formula & space group & system & theory & remark & top optical phonon [cm-1] \\
\hline
B2 nickel monoaluminide & Pm-3m & +1% [111] uniaxial strain & PET-OMAD-S (machine-learned potential) & without LO-TO splitting & 299 \\